- monoclinic PbHf2SiO8 in #6: MS2 (remark: doubtful: it includes the strain energy of another functional's geometry) enthalpy of formation -2.50 eV atom⁻¹
- trigonal TiTaN2 in #156: SevenNet-l3i5 (machine-learned potential) enthalpy of formation -1.14 eV atom⁻¹
- MnCo3 in P-6m2: LDA (remark: doubtful) enthalpy of formation -0.03 eV atom⁻¹
- CaAu2Si2 in I4/mmm: PET-OMAD-S (machine-learned potential) enthalpy of formation -0.54 eV atom⁻¹
- AgIn2 in I4/mmm: PET-MAD-S 1.6 (machine-learned potential) enthalpy of formation 0.00 eV atom⁻¹
- GaAlNAs in Pmm2: MACE-MPA-0 (machine-learned potential) (remark: doubtful: it relaxed to a cell whose proportions differ from the given one's by over 8%) enthalpy of formation -0.44 eV atom⁻¹
- tetragonal HfMn4Al8 in #139: MACE-MPA-0 (machine-learned potential) enthalpy of formation -0.35 eV atom⁻¹
- SnSi5C4Ge2 in R3: LDA enthalpy of formation 0.28 eV atom⁻¹